Calculated properties

Formula	Symmetry	System	Theory	Remark	∫(ρ↑ − ρ↓) dV over the atom's Voronoi cell [electrons]
HfO2	Pca21	Ta on Hf's site, charge 0, spin 1/2, about C1 symmetry, nucleus: Hf with 7 O at 2.04 to 2.23 Å, 3.5 Å from the atom with the most spin	r2SCAN on HSE06 geometries	the electron may be partly the host's own	0.004
4H-SiC	P6₃mc	Mg_Si–P_C complex, 4H polytype, charge 0, spin 1/2, on the quasi-cubic site of C and the quasi-cubic site of Si, about Cs symmetry, nucleus: P with 3 Si at 2.13 to 2.15 Å and 1 Mg at 2.34 Å, part of the defect, 3.22 Å from the atom with the most spin	PBEsol on HSE06 geometries	-	0.024